According to DFT-HSE06, a (100)-oriented film of Nb2Au (roughly 8 angstroms thick) (remark: doubtful: the average over energy may be far from the value at the Fermi level itself, and can even change the other way) has an electronic DOS in a window of about ±0.2 eV centered on the Fermi energy of 0.429 states/eV per atom. According to DFT-r2SCAN, Mg3Ga(111) surface [Pm-3m] (5.0 Å thin film) (remark: doubtful) has an electronic DOS in a window of about ±0.2 eV centered on the Fermi energy of 0.377 states/eV per atom. According to DFT-PBEsol, La6InSn2(10-10) surface [P-62m] (22.6 Å thin film) has an electronic DOS in a window of about ±0.2 eV centered on the Fermi energy of 1.454 states/eV per atom. At the DFT-r2SCAN level, IrIn2 [Fm-3m] shows an electronic DOS in a window of about ±0.2 eV centered on the Fermi energy of 0.472 states/eV per atom and an average electron speed at the Fermi level of 8.615 10⁵ m/s. At the r2SCAN+rVV10 level, the (110) surface of ScNi2Al [Fm-3m] (6.3 Å film) (remark: doubtful) shows an electronic DOS in a window of about ±0.2 eV centered on the Fermi energy of 0.639 states/eV per atom. At the r2SCAN+rVV10 level, the (100) surface of BaIrNiAs2 [I-4m2] (6.0 Å film) shows an electronic DOS in a window of about ±0.2 eV centered on the Fermi energy of 0.284 states/eV per atom. According to DFT-r2SCAN, K3WS4(001) surface [I-43m] (19.0 Å thin film) (remark: doubtful) has an electronic DOS in a window of about ±0.2 eV centered on the Fermi energy of 0.747 states/eV per atom. At the DFT-PBEsol level, ZrCo6Si6(10-11) surface [P6/mmm] (3.7 Å thin film) shows an electronic DOS in a window of about ±0.2 eV centered on the Fermi energy of 1.029 states/eV per atom. At the DFT-PBEsol level, TaAlB [Cmcm] shows an electronic DOS in a window of about ±0.2 eV centered on the Fermi energy of 0.344 states/eV per atom. According to DFT-PBEsol, Ba4Sr3Ca2(010) surface [C2/m] (10.0 Å thin film) has an electronic DOS in a window of about ±0.2 eV centered on the Fermi energy of 1.389 states/eV per atom. According to DFT-PBEsol, a (001)-oriented film of LaZn2In (≈8-Å-thick layer with the outermost In substituted by Sn, indices in the ordered crystal's lattice basis) has an electronic DOS in a window of about ±0.2 eV centered on the Fermi energy of 0.339 states/eV per atom. According to r2SCAN+rVV10, La3Zn2(101) surface [I4/mmm] (11.0 Å thin film) has an electronic DOS in a window of about ±0.2 eV centered on the Fermi energy of 1.081 states/eV per atom.